regular Si-Si bond with added H and F near the interface of SiO2 on Si0.75Ge0.25(001) strained to Si, 1.6 Å into the Si0.75Ge0.25 from interface 1
functional: HISS
remark: one site in one model; not checked against measurements
E<sub>bind</sub> (free H and F atom reference, >0 = bound), q = +1 in both initial and final states: 7.57 eV